First-principles data

According to DFT (r2SCAN), Ga incorporated on the B sublattice in c-BN has a Q_Bader(Ga), q = 0 of 1.72 e.

At the DFT (LDA) level, antipolar orthorhombic (Pbca) Hf0.5Zr0.5O2 doped with 6.25 cat.% Sc, charge-compensated by oxygen vacancies on 1.56% of the O sites (lattice-matched to the polar phase's (001) plane under -3% biaxial strain, own minimum-energy orientation, cation disorder from a single Hf15Zr15Sc2O63 SQS) (remark: not checked against measurements) shows a computed bandgap (counting any defect levels) of 3.5 eV.

According to r2SCAN+rVV10, a periodic (001) heterostructure of rutile-structured TiO2 and SnO2 (1 and 1 cation planes in turn, stress-free, space group Cmm2) (remark: not checked against measurements) has an O weight at the valence band maximum (VBM) of 1, a Ti contribution to the conduction band minimum of 0.73, a Sn contribution to the conduction band minimum of 0.14 and an O contribution to the conduction band minimum of 0.13.

According to r2SCAN+rVV10, an isolated slab with 8 metal-atom layers built from bulk ferroelectric Pca21 HfO2 in the (011) orientation (polar axis along c, 3 HCl adsorbed on each surface per 37 Å² cell) (remark: not checked against measurements; it may have no barrier to the lower form; only metastable) has a bulk-normalized polar displacement at the slab center (component along the bulk polarization) of 51 %, an in-plane cation–anion polar displacement magnitude δ∥ at the film center of 0.150 Å and a polar displacement of cations relative to anions at the film center, toward the positive surface of 0.055 Å.